First-principles data

formula & symmetry & case & method & remark & result \\
\hline
MnFe$_{3}$Co$_{4}$ & Im$\bar{3}$m & - & r²SCAN & - & shear modulus μ 126 GPa; Young modulus 314 GPa \\
(101) ThTeS surface & Pnma & - & r²SCAN & - & ionization energy 5.19 eV \\
OsIr2 & Cmcm & - & r²SCAN & - & calculated density 22.48 g/cc; energy above the lowest-energy combination of other phases 43 meV atom⁻¹; cohesive energy E$_{c}$ 7.42 eV atom⁻¹; electronic DOS g(E$_{F}$) 0.98 per eV per atom \\
(110) Ni$_{2}$CuSi surface & P4/mmm & without spin polarization & r²SCAN & - & surface energy per unit area 1.61 J/m2 \\
Mg5Ag & P-6m2 & - & r²SCAN & - & net spin moment 0.00 μB/atom \\
Dy$_{6}$Ni$_{16}$Be$_{7}$ & Fm$\bar{3}$m & - & r²SCAN & - & calculated density 8.71 g/cc; energy above the lowest-energy combination of other phases 102 meV atom⁻¹; electronic DOS g(E$_{F}$) 0.43 per eV per atom \\
Nb3MoBS4 & I4/mcm & (210) surface & r²SCAN & - & work function 5.46 eV \\
LaCdAsSe & P3m1 & - & r2SCAN+rVV10 & - & calculated density 5.82 g/cc; energy above the lowest-energy combination of other phases 49 meV atom⁻¹; cohesive energy E$_{c}$ 4.15 eV atom⁻¹ \\
Ruddlesden–Popper Cs2SnI2Cl2 & I4/mmm & (001) surface & r2SCAN+rVV10 & - & surface energy per unit area 0.12 J/m2 \\
LiTbSe$_{2}$ & R$\bar{3}$m & - & DD-r2SCANH & 4f levels left out & calculated VBM–CBM gap 2.77 eV \\
Ta$_{7}$N$_{9}$ & P321 & - & r²SCAN & - & shear modulus μ 128 GPa; Young modulus 334 GPa \\
Pd$_{11}$S$_{2}$ & P$\bar{4}$m2 & - & r²SCAN & the magnetic order is undecided & maximum local moment m$_{max}$ 0.22 μB; magnetization 0.07 T; absolute value of the spin polarization at E$_{F}$ 30 %; ferromagnetic stabilization energy relative to the lowest competing magnetic order 0.0 meV per magnetic atom \\